Relaxed structures from a DFT study of Al on Zr's site at the prismatic ⟨a⟩ edge dislocation in Zr (P63/mmc)

They can include metastable forms and reference structures, such as a clean host or a free molecule. Learned potentials proposed many of the starting structures, and made any amorphous part.

The defect in the dipole's cell (AlZr647), relaxed in PBEsol with the first 422 atoms held:
648
Lattice="42.8226 0 0 1.4974 33.2304 0 0 0 10.2462" pbc="T T T"
Zr 22.397 1.718 0.001
Zr 19.105 1.843 0.001
Zr 42.098 1.768 0.001
Zr 2.595 1.905 0.001
Zr 5.899 1.98 0.001
Zr 9.207 1.999 0
Zr 12.515 1.992 0
Zr 15.815 1.95 0.001
Zr 27.325 4.314 0.002
Zr 37.131 4.336 0.002
Zr 24.057 4.397 0.002
Zr 40.414 4.427 0.001
Zr 20.778 4.509 0.001
Zr 0.894 4.551 0.001
Zr 17.471 4.646 0.001
Zr 4.231 4.682 0.001
Zr 7.544 4.727 0
Zr 10.853 4.735 0
Zr 14.162 4.714 0.001
Zr 28.981 7.032 0.002
Zr 32.212 7.011 0.002
Zr 35.45 7.041 0.002
Zr 25.745 7.098 0.002
Zr 38.702 7.116 0.001
Zr 22.488 7.199 0.002
Zr 41.988 7.227 0.001
Zr 19.185 7.325 0.002
Zr 2.51 7.369 0
Zr 5.886 7.537 -0.001
Zr 15.815 7.493 0.002
Zr 9.193 7.571 0
Zr 12.492 7.559 0
Zr 27.467 9.833 0.002
Zr 30.615 9.784 0.002
Zr 33.768 9.786 0.002
Zr 36.917 9.84 0.002
Zr 24.33 9.92 0.002
Zr 40.05 9.937 0.001
Zr 21.213 10.041 0.002
Zr 43.151 10.082 0
Zr 18.153 10.219 0.001
Zr 3.355 10.304 0
Zr 6.324 10.525 0
Zr 15.158 10.459 0
Zr 9.267 10.57 -0.001
Zr 12.204 10.558 0.001
Zr 29.077 12.608 0.002
Zr 32.178 12.577 0.002
Zr 35.278 12.61 0.002
Zr 25.98 12.685 0.002
Zr 38.373 12.695 0.002
Zr 22.896 12.801 0.002
Zr 41.447 12.831 0.001
Zr 1.659 13.036 0
Zr 19.847 12.976 0.001
Zr 4.687 13.236 0
Zr 16.818 13.181 0.001
Zr 7.727 13.33 0
Zr 10.751 13.344 0
Zr 13.777 13.309 0.001
Zr 24.507 15.57 0.001
Zr 21.46 15.733 0.001
Zr 42.86 15.772 0.001
Zr 18.414 15.911 0.001
Zr 3.085 15.954 0
Zr 15.351 16.044 0
Zr 6.154 16.076 0
Zr 9.221 16.135 0
Zr 12.281 16.124 0
Zr 23.054 18.491 0.001
Zr 1.485 18.677 0.001
Zr 19.999 18.65 0.001
Zr 4.565 18.797 0
Zr 16.923 18.771 0
Zr 7.654 18.88 0
Zr 10.747 18.906 0
Zr 13.839 18.861 0
Zr 21.606 21.376 0
Zr 2.952 21.513 0.001
Zr 18.519 21.497 0
Zr 6.061 21.604 0
Zr 12.302 21.647 0
Zr 15.416 21.59 0
Zr 9.18 21.653 0
Zr 20.145 24.205 0
Zr 4.434 24.31 0.001
Zr 17.028 24.303 0
Zr 7.579 24.374 0
Zr 10.735 24.395 0
Zr 13.888 24.37 0
Zr 18.805 26.991 0
Zr 5.873 27.066 0.001
Zr 9.109 27.109 0
Zr 12.341 27.111 0
Zr 15.57 27.069 0
Zr 20.538 29.638 0
Zr 4.163 29.723 0.001
Zr 17.263 29.738 0
Zr 7.441 29.791 0
Zr 10.717 29.817 0
Zr 13.992 29.8 0
Zr 22.217 32.285 0.001
Zr 2.478 32.367 0.001
Zr 18.929 32.405 0.001
Zr 5.774 32.464 0.001
Zr 9.064 32.509 0
Zr 12.359 32.514 0
Zr 15.648 32.483 0.001
Zr 20.722 0.927 2.562
Zr 0.959 1.019 2.562
Zr 17.437 1.04 2.562
Zr 4.252 1.104 2.562
Zr 7.548 1.144 2.562
Zr 10.858 1.146 2.562
Zr 14.158 1.115 2.562
Zr 25.674 3.481 2.563
Zr 38.778 3.525 2.563
Zr 22.4 3.577 2.563
Zr 42.074 3.641 2.563
Zr 19.111 3.702 2.562
Zr 2.565 3.772 2.562
Zr 5.868 3.815 2.562
Zr 9.192 3.811 2.562
Zr 12.52 3.81 2.562
Zr 15.829 3.793 2.562
Zr 30.59 6.118 2.563
Zr 33.822 6.127 2.563
Zr 24.126 6.227 2.563
Zr 27.36 6.154 2.563
Zr 37.06 6.177 2.563
Zr 20.871 6.325 2.563
Zr 40.314 6.259 2.563
Zr 0.78 6.364 2.562
Zr 4.149 6.444 2.561
Zr 7.514 6.436 2.561
Zr 10.855 6.436 2.562
Zr 14.204 6.439 2.563
Zr 17.565 6.43 2.563
Zr 32.183 8.837 2.564
Zr 25.886 8.916 2.563
Zr 29.029 8.854 2.564
Zr 35.339 8.866 2.564
Zr 38.481 8.937 2.563
Zr 22.765 9.011 2.563
Zr 41.598 9.038 2.562
Zr 19.672 9.122 2.563
Zr 1.852 9.156 2.561
Zr 7.788 9.242 2.561
Zr 10.742 9.245 2.56
Zr 13.693 9.245 2.559
Zr 4.849 9.253 2.56
Zr 16.643 9.253 2.563
Zr 27.494 11.63 2.563
Zr 30.61 11.58 2.564
Zr 33.733 11.583 2.563
Zr 36.851 11.641 2.563
Zr 24.39 11.719 2.563
Zr 39.957 11.738 2.563
Zr 21.299 11.835 2.563
Zr 43.042 11.869 2.562
Zr 3.256 12.031 2.561
Zr 18.245 11.991 2.562
Zr 6.252 12.135 2.561
Zr 9.245 12.12 2.561
Zr 12.247 12.128 2.562
Zr 15.234 12.129 2.562
Zr 25.983 14.445 2.563
Zr 22.905 14.56 2.562
Zr 41.419 14.58 2.563
Zr 19.847 14.716 2.562
Zr 1.649 14.751 2.562
Zr 4.686 14.91 2.562
Zr 16.806 14.877 2.562
Zr 7.721 14.977 2.562
Zr 10.741 14.984 2.562
Zr 13.764 14.97 2.562
Zr 21.44 17.472 2.562
Zr 18.396 17.64 2.562
Zr 3.083 17.668 2.562
Zr 6.146 17.778 2.561
Zr 9.209 17.829 2.561
Zr 12.265 17.821 2.561
Zr 15.333 17.754 2.562
Zr 20.008 20.408 2.561
Zr 16.929 20.532 2.562
Zr 4.534 20.555 2.562
Zr 7.631 20.631 2.562
Zr 13.832 20.615 2.561
Zr 10.731 20.654 2.562
Zr 18.584 23.295 2.561
Zr 6 23.404 2.562
Zr 12.303 23.443 2.561
Zr 15.45 23.387 2.561
Zr 9.15 23.45 2.561
Zr 20.449 26.014 2.561
Zr 4.234 26.131 2.562
Zr 17.187 26.119 2.561
Zr 7.483 26.199 2.562
Zr 10.718 26.221 2.562
Zr 13.95 26.192 2.561
Zr 18.88 28.819 2.561
Zr 5.808 28.908 2.562
Zr 15.611 28.906 2.561
Zr 9.079 28.956 2.562
Zr 12.346 28.957 2.561
Zr 20.542 31.496 2.562
Zr 4.143 31.59 2.562
Zr 17.265 31.596 2.562
Zr 7.425 31.656 2.562
Zr 10.708 31.683 2.562
Zr 13.991 31.662 2.562
Zr 22.397 1.718 5.124
Zr 19.105 1.843 5.124
Zr 42.098 1.768 5.124
Zr 2.595 1.905 5.124
Zr 5.899 1.98 5.124
Zr 9.207 1.999 5.123
Zr 12.515 1.992 5.123
Zr 15.815 1.95 5.124
Zr 27.325 4.314 5.125
Zr 37.131 4.336 5.125
Zr 24.057 4.397 5.125
Zr 40.414 4.427 5.124
Zr 20.778 4.509 5.124
Zr 0.894 4.551 5.124
Zr 17.471 4.646 5.124
Zr 4.231 4.682 5.124
Zr 7.544 4.728 5.123
Zr 10.853 4.735 5.123
Zr 14.162 4.714 5.124
Zr 28.981 7.032 5.125
Zr 32.212 7.011 5.125
Zr 35.45 7.041 5.125
Zr 25.745 7.098 5.125
Zr 38.702 7.116 5.125
Zr 22.489 7.199 5.125
Zr 41.988 7.227 5.124
Zr 19.185 7.325 5.125
Zr 2.51 7.369 5.123
Zr 5.886 7.537 5.122
Zr 15.815 7.493 5.125
Zr 9.193 7.571 5.123
Zr 12.492 7.559 5.123
Zr 27.467 9.833 5.125
Zr 30.615 9.784 5.125
Zr 33.768 9.786 5.125
Zr 36.917 9.84 5.125
Zr 24.33 9.92 5.125
Zr 40.05 9.937 5.124
Zr 21.213 10.041 5.125
Zr 43.151 10.082 5.123
Zr 18.153 10.219 5.124
Zr 3.355 10.304 5.123
Zr 6.324 10.525 5.123
Zr 15.158 10.459 5.123
Zr 9.267 10.57 5.123
Zr 12.204 10.558 5.124
Zr 29.077 12.608 5.125
Zr 32.178 12.577 5.125
Zr 35.278 12.609 5.125
Zr 25.98 12.685 5.125
Zr 38.373 12.694 5.125
Zr 22.896 12.801 5.125
Zr 41.447 12.831 5.124
Zr 1.659 13.036 5.123
Zr 19.847 12.975 5.125
Zr 4.687 13.236 5.123
Zr 16.818 13.181 5.124
Zr 7.727 13.33 5.123
Zr 10.75 13.344 5.123
Zr 13.776 13.309 5.124
Zr 24.507 15.57 5.124
Zr 21.46 15.733 5.124
Zr 42.86 15.772 5.124
Zr 18.414 15.911 5.124
Zr 3.085 15.954 5.123
Zr 15.351 16.044 5.124
Zr 6.154 16.076 5.123
Zr 9.221 16.135 5.123
Zr 12.281 16.124 5.123
Zr 23.054 18.491 5.124
Zr 1.485 18.677 5.124
Zr 19.999 18.65 5.124
Zr 4.565 18.797 5.123
Zr 16.923 18.771 5.124
Zr 7.654 18.88 5.123
Zr 10.747 18.906 5.123
Zr 13.839 18.861 5.123
Zr 21.606 21.376 5.123
Zr 2.952 21.513 5.124
Zr 18.519 21.497 5.123
Zr 6.061 21.604 5.123
Zr 12.302 21.647 5.123
Zr 15.416 21.59 5.123
Zr 9.18 21.653 5.123
Zr 20.145 24.205 5.123
Zr 4.434 24.31 5.124
Zr 17.028 24.303 5.123
Zr 7.579 24.374 5.123
Zr 10.735 24.395 5.123
Zr 13.888 24.37 5.123
Zr 18.805 26.991 5.123
Zr 5.873 27.066 5.124
Zr 9.109 27.109 5.123
Zr 12.341 27.111 5.123
Zr 15.57 27.069 5.123
Zr 20.538 29.638 5.123
Zr 4.163 29.723 5.124
Zr 17.263 29.738 5.123
Zr 7.441 29.791 5.123
Zr 10.717 29.817 5.123
Zr 13.992 29.8 5.123
Zr 22.217 32.285 5.124
Zr 2.478 32.367 5.124
Zr 18.929 32.405 5.124
Zr 5.774 32.464 5.124
Zr 9.064 32.509 5.124
Zr 12.359 32.514 5.123
Zr 15.648 32.483 5.124
Zr 20.722 0.927 7.685
Zr 0.959 1.019 7.685
Zr 17.437 1.04 7.685
Zr 4.252 1.104 7.685
Zr 7.547 1.144 7.685
Zr 10.857 1.146 7.685
Zr 14.158 1.115 7.685
Zr 25.674 3.481 7.686
Zr 38.778 3.526 7.686
Zr 22.4 3.577 7.686
Zr 42.074 3.641 7.686
Zr 19.111 3.702 7.685
Zr 2.565 3.772 7.686
Zr 5.868 3.815 7.685
Zr 9.192 3.811 7.685
Zr 12.52 3.81 7.685
Zr 15.829 3.793 7.685
Zr 30.59 6.118 7.686
Zr 33.822 6.127 7.686
Zr 24.126 6.227 7.686
Zr 27.36 6.154 7.686
Zr 37.06 6.177 7.686
Zr 20.871 6.325 7.686
Zr 40.314 6.259 7.686
Zr 0.78 6.364 7.685
Zr 4.149 6.444 7.684
Zr 7.513 6.436 7.684
Zr 10.855 6.436 7.685
Zr 14.203 6.439 7.686
Zr 17.565 6.43 7.686
Zr 32.183 8.837 7.687
Zr 25.886 8.916 7.686
Zr 29.029 8.854 7.687
Zr 35.339 8.866 7.687
Zr 38.481 8.937 7.686
Zr 22.765 9.011 7.686
Zr 41.598 9.038 7.685
Zr 19.672 9.122 7.686
Zr 1.852 9.156 7.684
Zr 7.788 9.242 7.684
Zr 10.742 9.245 7.683
Zr 13.693 9.245 7.682
Zr 4.849 9.253 7.683
Zr 16.643 9.253 7.686
Zr 27.495 11.63 7.686
Zr 30.61 11.58 7.687
Zr 33.733 11.583 7.687
Zr 36.851 11.641 7.686
Zr 24.39 11.719 7.686
Zr 39.957 11.738 7.686
Zr 21.299 11.835 7.686
Zr 43.042 11.869 7.685
Zr 3.256 12.031 7.684
Zr 18.245 11.991 7.685
Zr 6.252 12.135 7.684
Zr 9.245 12.12 7.684
Zr 12.247 12.129 7.685
Zr 15.234 12.129 7.685
Zr 25.983 14.445 7.686
Zr 22.905 14.56 7.686
Zr 41.419 14.58 7.686
Zr 19.847 14.716 7.685
Zr 1.649 14.751 7.685
Zr 4.686 14.91 7.685
Zr 16.806 14.877 7.685
Zr 7.721 14.977 7.685
Zr 10.741 14.984 7.685
Zr 13.764 14.969 7.685
Zr 21.44 17.472 7.685
Zr 18.396 17.64 7.685
Zr 3.083 17.668 7.685
Zr 6.146 17.778 7.684
Zr 9.209 17.829 7.684
Zr 12.265 17.821 7.684
Zr 15.333 17.754 7.685
Zr 20.008 20.408 7.684
Zr 16.929 20.532 7.684
Zr 4.534 20.555 7.685
Zr 7.631 20.631 7.685
Zr 13.832 20.615 7.684
Zr 10.731 20.654 7.685
Zr 18.584 23.295 7.684
Zr 6 23.404 7.685
Zr 12.303 23.443 7.684
Zr 15.45 23.387 7.684
Zr 9.15 23.45 7.684
Zr 20.449 26.014 7.684
Zr 4.234 26.131 7.685
Zr 17.187 26.119 7.684
Zr 7.483 26.199 7.685
Zr 10.719 26.221 7.684
Zr 13.95 26.192 7.684
Zr 18.88 28.819 7.685
Zr 5.808 28.908 7.685
Zr 15.611 28.906 7.684
Zr 9.079 28.956 7.684
Zr 12.346 28.957 7.685
Zr 20.542 31.496 7.685
Zr 4.143 31.59 7.685
Zr 17.265 31.596 7.685
Zr 7.425 31.656 7.685
Zr 10.708 31.683 7.685
Zr 13.991 31.662 7.685
Zr 25.672 1.621 0.002
Zr 28.942 1.572 0.002
Zr 32.23 1.564 0
Zr 35.519 1.592 0.002
Zr 38.796 1.655 0.001
Zr 30.588 4.275 0.002
Zr 33.859 4.283 0.002
Zr 30.64 15.41 0.001
Zr 33.693 15.403 -0.001
Zr 27.572 15.465 0
Zr 36.754 15.471 0.001
Zr 39.819 15.587 0
Zr 26.097 18.34 0
Zr 29.138 18.256 0
Zr 38.215 18.337 -0.001
Zr 41.248 18.516 0.001
Zr 27.67 21.105 0.001
Zr 24.658 21.221 0.002
Zr 33.654 21.172 0.023
Zr 39.63 21.238 0.008
Zr 42.682 21.393 0.001
Zr 29.223 23.981 0.003
Zr 23.238 24.093 -0.001
Zr 1.309 24.213 0.002
Zr 25.392 26.792 0.001
Zr 28.783 26.782 0.009
Zr 32.124 26.813 0.032
Zr 35.396 26.823 0.007
Zr 38.751 26.773 0.018
Zr 22.069 26.891 -0.001
Zr 42.151 26.887 0
Zr 2.62 26.989 0
Zr 27.127 29.417 0.004
Zr 30.44 29.425 0.006
Zr 37.052 29.427 0.01
Zr 23.832 29.509 0.001
Zr 40.355 29.454 0.004
Zr 43.687 29.611 0.001
Zr 28.787 32.106 0.002
Zr 32.082 32.109 0.001
Zr 38.682 32.136 0.004
Zr 25.507 32.17 0.002
Zr 41.974 32.22 0.003
Zr 32.159 24.016 0.054
Zr 35.099 24.035 0.091
Zr 27.297 0.736 2.563
Zr 30.585 0.729 2.563
Zr 33.877 0.739 2.563
Zr 24.013 0.808 2.562
Zr 37.162 0.775 2.563
Zr 40.46 0.879 2.562
Zr 28.943 3.43 2.563
Zr 32.222 3.424 2.563
Zr 35.5 3.453 2.563
Zr 32.159 14.318 2.563
Zr 29.068 14.36 2.563
Zr 35.254 14.355 2.564
Zr 38.342 14.451 2.564
Zr 30.627 17.099 2.562
Zr 33.683 17.081 2.563
Zr 27.555 17.168 2.562
Zr 36.747 17.166 2.563
Zr 24.489 17.298 2.562
Zr 39.819 17.293 2.563
Zr 42.863 17.495 2.562
Zr 29.127 19.9 2.562
Zr 32.157 19.859 2.562
Zr 35.163 19.878 2.562
Zr 26.087 20.026 2.562
Zr 38.217 19.993 2.563
Zr 23.056 20.229 2.561
Zr 41.238 20.238 2.563
Zr 1.454 20.433 2.563
Zr 30.671 22.585 2.561
Zr 36.598 22.61 2.562
Zr 27.741 22.748 2.563
Zr 33.623 22.702 2.563
Zr 24.757 22.986 2.561
Zr 39.526 22.992 2.563
Zr 21.7 23.169 2.561
Zr 42.564 23.187 2.563
Zr 2.859 23.315 2.563
Zr 30.515 25.612 2.563
Zr 36.951 25.624 2.563
Zr 27.147 25.725 2.561
Al 33.739 25.711 2.562
Zr 23.768 25.888 2.561
Zr 40.438 25.901 2.564
Zr 43.774 26.029 2.563
Zr 28.825 28.502 2.562
Zr 32.141 28.492 2.563
Zr 35.335 28.484 2.563
Zr 38.663 28.547 2.563
Zr 25.483 28.571 2.562
Zr 22.165 28.704 2.562
Zr 42.045 28.708 2.563
Zr 2.526 28.823 2.562
Zr 30.447 31.233 2.563
Zr 33.741 31.249 2.563
Zr 27.142 31.264 2.562
Zr 37.019 31.253 2.563
Zr 40.329 31.332 2.563
Zr 23.839 31.369 2.562
Zr 43.668 31.485 2.562
Zr 35.097 24.033 5.039
Zr 25.672 1.62 5.124
Zr 28.942 1.571 5.124
Zr 32.23 1.564 5.126
Zr 35.518 1.592 5.125
Zr 38.796 1.655 5.124
Zr 30.588 4.275 5.125
Zr 33.859 4.283 5.125
Zr 30.64 15.41 5.126
Zr 33.693 15.404 5.127
Zr 27.571 15.465 5.126
Zr 36.754 15.471 5.126
Zr 39.819 15.587 5.127
Zr 26.097 18.34 5.125
Zr 29.138 18.256 5.125
Zr 32.167 18.257 5.131
Zr 35.167 18.266 5.13
Zr 38.215 18.337 5.127
Zr 41.248 18.516 5.124
Zr 27.669 21.105 5.124
Zr 30.659 21.101 5.134
Zr 36.635 21.088 5.138
Zr 24.657 21.221 5.122
Zr 33.653 21.17 5.101
Zr 39.629 21.239 5.119
Zr 42.681 21.393 5.125
Zr 26.265 23.978 5.127
Zr 29.221 23.981 5.126
Zr 32.157 24.016 5.079
Zr 38.016 23.976 5.135
Zr 23.238 24.093 5.124
Zr 41.033 24.108 5.131
Zr 1.308 24.213 5.124
Zr 25.394 26.792 5.123
Zr 28.788 26.782 5.114
Zr 32.129 26.813 5.094
Zr 35.399 26.823 5.119
Zr 38.753 26.774 5.109
Zr 22.069 26.891 5.124
Zr 42.152 26.887 5.127
Zr 2.62 26.989 5.125
Zr 27.129 29.416 5.121
Zr 30.442 29.424 5.12
Zr 37.052 29.428 5.115
Zr 23.833 29.509 5.123
Zr 33.749 29.458 5.134
Zr 40.355 29.455 5.122
Zr 43.687 29.611 5.124
Zr 28.788 32.106 5.124
Zr 32.083 32.109 5.125
Zr 35.393 32.118 5.129
Zr 38.682 32.136 5.122
Zr 25.507 32.169 5.123
Zr 41.974 32.221 5.123
Zr 27.293 0.737 7.686
Zr 30.579 0.728 7.686
Zr 33.88 0.742 7.686
Zr 24.011 0.808 7.685
Zr 37.166 0.777 7.686
Zr 40.462 0.88 7.686
Zr 28.942 3.43 7.686
Zr 32.22 3.424 7.686
Zr 35.501 3.453 7.686
Zr 32.16 14.325 7.687
Zr 29.07 14.363 7.686
Zr 35.254 14.362 7.686
Zr 38.34 14.454 7.687
Zr 30.625 17.108 7.686
Zr 33.683 17.102 7.686
Zr 27.558 17.177 7.686
Zr 36.749 17.178 7.686
Zr 24.491 17.3 7.685
Zr 39.817 17.306 7.686
Zr 42.861 17.497 7.685
Zr 29.131 19.917 7.685
Zr 32.16 19.905 7.685
Zr 35.161 19.928 7.686
Zr 26.089 20.034 7.685
Zr 38.212 20.021 7.686
Zr 23.058 20.228 7.685
Zr 41.232 20.241 7.686
Zr 1.452 20.431 7.686
Zr 30.715 22.673 7.686
Zr 33.625 22.687 7.684
Zr 36.54 22.728 7.685
Zr 27.755 22.762 7.686
Zr 24.757 22.981 7.685
Zr 39.525 22.974 7.687
Zr 21.7 23.168 7.684
Zr 42.569 23.185 7.686
Zr 2.859 23.316 7.686
Zr 27.149 25.736 7.683
Zr 30.486 25.677 7.685
Zr 33.748 25.691 7.687
Zr 37.018 25.715 7.687
Zr 23.769 25.887 7.684
Zr 40.416 25.908 7.687
Zr 43.77 26.027 7.686
Zr 28.8 28.505 7.685
Zr 32.096 28.479 7.686
Zr 35.391 28.512 7.686
Zr 25.475 28.574 7.685
Zr 38.684 28.551 7.686
Zr 22.163 28.705 7.685
Zr 42.049 28.712 7.686
Zr 2.527 28.824 7.685
Zr 30.437 31.231 7.686
Zr 27.132 31.266 7.685
Zr 33.732 31.256 7.686
Zr 37.037 31.258 7.686
Zr 40.338 31.337 7.686
Zr 23.835 31.371 7.685
Zr 43.67 31.487 7.686
Zr 32.168 18.257 10.24
Zr 35.167 18.266 10.241
Zr 30.659 21.099 10.235
Zr 36.636 21.087 10.233
Zr 26.266 23.979 10.243
Zr 38.017 23.975 10.239
Zr 41.034 24.109 10.243
Zr 33.746 29.458 10.238
Zr 35.392 32.117 10.243
